Calculated properties

LAK on r2SCAN geometries predicts that the F-43m GaAs host with selenium incorporated at 1.56% of the arsenic lattice positions (3.4×10²⁰ cm⁻³) (periodic charge-neutral doping, pristine r2SCAN lattice constants, SOC not included) (remark: not checked against measurements) has a number of free electrons per dopant of 1. rev-vdW-DF2//r2SCAN+rVV10 predicts that HfBr4/α-MoO3(010) (clean surface) (molecular adsorption, coverage 0.77 nm⁻²) (remark: not checked against measurements) has an adsorption energy (negative if bound) of -0.41 eV. DD-r2SCAN predicts that copper substituting for indium (Cu_In) in bixbyite In2O3 in #206 (most stable configuration of each charge state) (remark: the supercell may bias an open shell's anisotropy; not checked against measurements) has a lowest principal value of the elastic dipole (positive if it expands the crystal) (charge -1, Fermi level at the valence band top) of -6.9 eV, a middle principal value of the elastic dipole (positive if it expands the crystal) (charge -1, Fermi level at the valence band top) of -2.8 eV and a highest principal value of the elastic dipole (positive if it expands the crystal) (charge -1, Fermi level at the valence band top) of -0.7 eV. ωB97M-V/SMD//B3LYP-D4 gives the reaction of the OH⁻ anion with Ge(OH)2F–OGe(OH)3 (model compound for GeO2) that cleaves the Ge–O linkage in water (3 additional explicit water molecules, 1 M etchant, associative pathway, not the lowest path found) (remark: this method missed its lab check) a Gibbs energy barrier at 25 °C (largest rise from the reactants or any minimum reached first) of 66.6 kJ/mol. HISS predicts that a Si dangling bond (backed by two Si and one O) near the interface of HfO2/SiO2 on Si(001) (0.6 Å into the Si from interface 1, the upper (001) face of Si against SiO2, total charge 0, reaction: Si• + H2O → Si-OH + H) (remark: one path at one site in one model; the released atom ends up bonded, not free; an end point may not be fully relaxed; the path dips below its end; not checked against measurements) has a reverse barrier of 0.77 eV. r2SCAN ΔSCF on r2SCAN+rVV10 geometries gives a C atom (in C8H11O2Si; bonded to H and 2 C; one of 5 alike) of the adsorbed product of the step O-H* + SiPh(OMe)3 → O-SiPh(OMe)2* + MeOH on silanol-terminated SiO2 (α-cristobalite, (101) face) with 4.9 single ≡Si–OH sites per nm² (at a coverage of 0.61/nm²) (remark: not checked against measurements; the product may have lower forms) a core-level C 1s binding-energy shift (relative to C bonded to H and 2 C in gaseous SiPh(OMe)3, 1.39 and 1.40 Å from its heavy neighbours) of 0.34 eV, an initial-state part of the C 1s shift (relative to C bonded to H and 2 C in gaseous SiPh(OMe)3, 1.39 and 1.40 Å from its heavy neighbours) of 0.74 eV and a final-state (screening) part of the C 1s shift (relative to C bonded to H and 2 C in gaseous SiPh(OMe)3, 1.39 and 1.40 Å from its heavy neighbours) of -0.40 eV. GGA-PBEsol predicts that the Ag atom at the Σ3 twist boundary on the (110) plane of bcc Mo (one solute per 0.84 nm² of boundary area) (remark: only its sign in r2SCAN was checked against measurements) has a Rice-Wang change in the work of separation per solute atom (negative if embrittling) (solute at its most stable site on either fracture surface) of -1.41 eV. harmonic transition-state theory on r2SCAN+rVV10//rev-vdW-DF2 predicts that the elementary reaction *Al(acac)Cl2 → *Al(acac)Cl + *Cl over Al/Sc-terminated Al3Sc(111) (acac: acetylacetonate) (remark: the same calculation in rev-vdW-DF2 missed its lab check on barriers) has a log10 of the forward rate constant in s⁻¹ (200 °C) of 8.8, a log10 of the forward rate constant in s⁻¹ (300 °C) of 9.5, a log10 of the forward rate constant in s⁻¹ (400 °C) of 10.1, a log10 of the backward rate constant in s⁻¹ (300 °C, per site at unit coverages) of 10.6 and a log10 of the reaction probability per collision from the gas (300 °C) of 0.0. one-shot HSE06 on r2SCAN+rVV10 orbitals and geometries predicts that a free-standing ZrO2 slab (parent phase: monoclinic P21/c, orientation: (-111), cation layers: 6) (Zr-site Al doping in the outermost metal layer, 2 Al and 1 vacant O site per 44 Å² of film, uncapped) (remark: not checked against measurements; the k-mesh can miss a band edge) has an ionisation energy (face near the dopants) of 7.46 eV, an ionisation energy (far face) of 7.34 eV, an electron affinity (face near the dopants) of 2.63 eV, an electron affinity (far face) of 2.52 eV and a theoretical band gap (counting any surface states) of 4.82 eV. r²SCAN gives orthorhombic antipolar Hf0.5Zr0.5O2 (space group No. 61, Pbca) containing scandium on 12.5% and tantalum on 12.5% of its cation sites (σ = 0, single SQS configuration, Hf12Zr12Sc4Ta4O64) (remark: not checked against measurements) an energy relative to the polar Pca21 phase of -12.7 meV per formula unit. PBE0-D3(BJ)//ωB97X-D3(BJ) predicts that the gas-phase DEA reaction C5F10O + e⁻ → (CF3)2CFC(O)CF2⁻ + F (parent molecule: perfluoro(3-methyl-2-butanone)) (remark: not checked against measurements) has a thermochemical threshold energy at 0 K of 2.08 eV. transition-state theory on r2SCAN+rVV10 predicts that the reaction MoCl5 → MoCl4* + Cl* at a full inhibitor layer of butanethiol (bound by BuSH + OH* → C4H9S* + H2O; 3.3 per nm²) on amorphous HfO2 with 6.7 OH per nm² (1.19 nm² cell, gas at 10 Pa) (remark: not checked against measurements; from a constrained structure, not a true saddle; one patch of a glass that a learned potential made; other bonds change too; the product can fall back, so it assumes a further step that takes 1 s; with estimated vibrations) has a log10 of the net rate per site in s⁻¹, ignoring competing reactions (250 °C) of -7.8, a log10 of the net rate per site in s⁻¹, ignoring competing reactions (400 °C) of -8.8 and a log10 of the net rate per site in s⁻¹, ignoring competing reactions (550 °C) of -9.7. scalar-relativistic Hartree-Fock gives the C–Se pair (neutral atoms, isolated) (lowest-energy state found, zero impact parameter, as a function of c.m. collision energy) (remark: not checked against measurements) a distance of closest approach (at 1000 eV) of 0.3765 Å and a distance of closest approach (at 3000 eV) of 0.2299 Å. HSE predicts that V_N defect in the interface region of SiO2 on GaN(1-100) (0.6 Å into the GaN from interface 2, at a site bonded to 3 Ga + 1 Si, Fermi level at the VBM of GaN, against N2 molecules) (remark: one site in one model; not checked against measurements) has a formation energy (charge -1) of 6.95 eV. LAK on r2SCAN geometries gives an In atom (neighbours O at 2.15, 2.17, 2.18, 2.21, 2.23 and 2.24 Å; nearest metal Zn at 3.07 Å; 6.02 Å from the defect) at an O vacancy holding one H (charge 0; as H on metal; the missing O was bonded to 2 In, 1 Ga and 1 Zn; nearest metals Ga at 2.1 Å, In at 2.2 Å, Zn at 2.3 Å, In at 2.3 Å and Zn at 3.3 Å) in glassy InGaZnO4 (remark: not checked against measurements; a learned potential made the glass; the structure isn't a minimum in HSE06; it may ionize in a larger cell; the isotropic part lacks core polarization; this form is never the stable one in HSE06) an isotropic ¹¹⁵In hyperfine coupling of 78.0 MHz, a principal ¹¹⁵In hyperfine value (smallest in size) of 77.0 MHz, a principal ¹¹⁵In hyperfine value (middle in size) of 77.0 MHz and a principal ¹¹⁵In hyperfine value (largest in size) of 80.0 MHz. r2SCAN ΔSCF on r2SCAN+rVV10 geometries gives a surface N atom (bonded to 5 Ti, and to Hf of the adsorbate; 0.1 Å above the adsorbate-free surface's top heavy atom) beside the adsorbed product of the step HfCl4 → HfCl3* + Cl* on bare, unpassivated (100) TiN (at a coverage of 0.86/nm²) (remark: its lab check passed, but had no case like this; the program warned about the relaxation's electronic state; the product may have lower forms) a core-level N 1s binding energy (from the Fermi level, calibrated to one measured line) of 397.71 eV, a core-level N 1s binding-energy shift (relative to the substrate's own line) of 0.49 eV, an initial-state part of the N 1s shift (relative to the substrate's own line) of 0.43 eV and a final-state (screening) part of the N 1s shift (relative to the substrate's own line) of 0.06 eV. HSE gives the complex formed by oxygen substituting for carbon and oxygen substituting for carbon (O_C–O_C) in 4H-SiC (4H polytype, charge -1, spin 1/2, on the hexagonal site of C and the hexagonal site of C, about C1 symmetry, nucleus: Si with 3 C at 1.90 to 1.95 Å, 2.98 Å from the atom with the most spin) (remark: the isotropic part lacks core polarization) an isotropic ²⁹Si hyperfine coupling a of -156 MHz and an axial ²⁹Si hyperfine coupling b (A∥ = a + 2b) of -12.7 MHz. HSE06 ΔSCF on r2SCAN+rVV10 geometries gives an In atom (in C2H6In; bonded to 2 C, and to Cl of the surface) of reacted InMe3 (split into C2H6ClIn (with Cl from the slab, with no bond to the surface) and CH3 (on Si)) on Cl–Si(111) (one Si–Cl bond per top-layer atom) (at a coverage of 0.87/nm²) (remark: not checked against measurements; other products may be lower) a core-level In 3d5/2 binding-energy shift (relative to In bonded to 3 C in gaseous InMe3) of -0.26 eV. r2SCAN+rVV10 predicts that the reaction N-H* + SiH3Me → N-SiH2Me* + H2 (SiH3Me = methylsilane) on amorphous Si2N2O with 1.7 NH2, 3.4 OH and 3.4 NH per nm² (1.18 nm² cell) (remark: one patch of a glass that a learned potential made; the slab has a lower form) has a H-H distance at the transition state (a bond that the reaction forms) of 1.66 Å, a Si-N distance at the transition state (a bond that the reaction forms) of 1.86 Å, a N-H distance at the transition state (a bond that the reaction breaks) of 1.05 Å, a Si-H distance at the transition state (a bond that the reaction breaks) of 2.30 Å and a lower bound on the transition state's imaginary frequency of 380 cm-1. ωB97M-V//ωB97X-D3(BJ) predicts that the gas-phase dissociation SnH2Et⁺ → SnHEt⁺ + H (remark: not checked against measurements) has a dissociation energy at 0 K of 2.90 eV. r2SCAN+rVV10 on rescaled rev-vdW-DF2 geometries gives Al/Rh-terminated RhAl(110) with one Rh atom 4.3 Å below the surface replaced by Ti (remark: the same calculation in rev-vdW-DF2 missed its lab check on pure metals) a substitution energy (Ti taken from solid Ti, Rh returned to solid Rh) of 2.54 eV. HSE06 on r2SCAN geometries gives an O atom (bonded to 3 In and 1 Zn; 3.61 Å from the defect) at an O vacancy holding one H (charge +1; as H on metal; the missing O was bonded to 2 In and 2 Zn; nearest metals Zn at 1.9 Å, In at 2.1 Å, In at 2.9 Å, Zn at 3.1 Å and Ga at 3.1 Å) in a-InGaZnO (In:Ga:Zn = 3:1:2) (remark: such values missed their lab check; a learned potential made the glass) a quadrupole coupling C_Q of ¹⁷O of -2.06 MHz. r2SCAN+rVV10 gives the etch step (*Ge)2(*SiH)Ge(OH) + H2O(g) → (*Ge)2Ge(OH)2 + *SiH2 (H2O breaking the Ge-Si dimer bond) on Si0.5Ge0.5(100)-(2×1) slab with every dimer atom bonded to a single H (lateral cell area of 1.22 nm²) (remark: not checked against measurements; one random arrangement of the alloy) an adsorption energy before reaction (negative if bound) of -0.50 eV and a reaction energy (from the separated reactants to the product) of -0.41 eV. HSE06 on r2SCAN geometries predicts that bismuth-doped silicon (Fd-3m) with a substitutional dopant concentration of 7.7×10²⁰ cm⁻³ (1.56 at.%) (periodic charge-neutral doping, pristine r2SCAN lattice constants, SOC not included) (remark: not checked against measurements) has a Fermi level above the conduction band edge (undoped host with as many electrons in jellium) of 0.245 eV. transition-state theory with Eckart tunneling on ωB97M-V//ωB97X-D3(BJ) (ωB97X-V for some structures) predicts that the gas-phase protolysis Ru(C2H5)Cp(CO)2 + HCl → Ru(C2H5)Cl(CO)2 + CpH (remark: this method missed its lab check on rates; part of the path wasn't followed, so the barrier may be higher; a lower saddle may exist) has a log10 of the reaction probability per collision (100 °C, high-pressure limit) of -22.8, a log10 of the reaction probability per collision (200 °C, high-pressure limit) of -18.8, a log10 of the reaction probability per collision (300 °C, high-pressure limit) of -16.2 and a log10 of the reaction probability per collision (400 °C, high-pressure limit) of -14.3. LAK on r2SCAN geometries predicts that an O atom (bonded to 1 In, 1 Ga and 2 Zn; 3.95 Å from the defect) at interstitial H (charge -1; as a hydroxyl; nearest metals Ga at 2.3 Å, Zn at 2.4 Å, Zn at 2.5 Å, Zn at 2.6 Å and Zn at 2.6 Å) in a-InGaZnO (In:Ga:Zn = 1:3:6) (remark: such values missed their lab check; a learned potential made the glass; metals trap two of the electrons, and in HSE06 such forms are almost never as stable as charge +1; includes a lasting rearrangement of the glass) has a quadrupole coupling C_Q of ¹⁷O of -2.59 MHz. HSE gives ruthenium at an interstitial site (Ru_i) in CuAu-ordered AlGaAs2 in #115 (ordered alloy) (remark: a lower state may be missing; this method missed its lab check on levels) an emission width at 300 K (electron capture at charge +1) of 0.25 eV. HSE gives interstitial H near the GeO2/Ge(001) interface (d = 6.3 Å into Ge from interface 1, 2-fold Ge coordination for q = +1, 1-fold for q = -1) (remark: one site in one model) a net spin moment (charge state 0) of 1 μB, a length of the H atom's shortest bond, to Ge (charge state 0) of 1.626 Å, an intrinsic atomic orbital (IAO) charge of the H atom (charge state 0) of -0.11 e and a largest Hirshfeld spin of one atom, on Ge (charge state 0) of 0.25 μB. r2SCAN+rVV10 gives the reaction Y-O + H2O → Y-OH + H-O of one molecule with one Y-O bond in Y2Si2O7 with an amorphous structure (one typical site: 2.31 Å bond, attacked Y with 7 O neighbors, leaving O with 1 Si and 2 Y neighbors, angles to the bond 87° and 127°) (remark: not checked against measurements; a learned potential made the glass; other bonds change too; the search is unsure in glasses with a metal) an energy of the molecule beside the bond before it reacts (relative to the free gas and the empty glass) of -0.22 eV. LAK + Landauer transport gives P substituting for Si at the (113) twin boundary in C54 TiSi2 (2.79 solute atoms per nm², with a the shortest axis and c the longest) (remark: the same calculation in r2SCAN missed its lab check on pure metals' clean boundaries; may not be converged) a specific resistance added to the clean boundary's of 0.28 fΩ m², a specific resistance of 1.94 fΩ m², a mean electron reflection probability of 53.9 % and a Landauer conductance per area of 0.2783 ×10¹⁵ S/m². ωB97M-V/C-PCM//B3LYP-D4 gives the aqueous oxidation of the Si-Si bond of SiH-Si at a corner of a ten-atom cage cut from silicon and capped with H, as on a (111) face (a cluster model of silicon) by peracetic acid (3 further explicit waters, etchant at 1 mol/L, one-step oxidation) (remark: this method missed its lab check) a Gibbs energy barrier at 25 °C (largest rise from the reactants or any minimum reached first) of 140.1 kJ/mol and a log10 of the Eyring rate per bond in s⁻¹ (25 °C, 1 mol/L of etchant) of -11.8. r2SCAN + spin-orbit coupling + a Boltzmann size-effect model predicts that InIrLi2 in #216 (monocrystalline, zero surface specularity, mean over crystallographic orientations) (remark: not checked against measurements; its bulk resistivity comes from a calculation that missed its lab check) has a thin-film resistivity at 295 K (5 nm thick) of 20.1 μΩ cm, a thin-film resistivity at 295 K (10 nm thick) of 14.8 μΩ cm, a thin-film resistivity at 295 K (20 nm thick) of 12.0 μΩ cm and a thin-film resistivity at 295 K (50 nm thick) of 10.2 μΩ cm.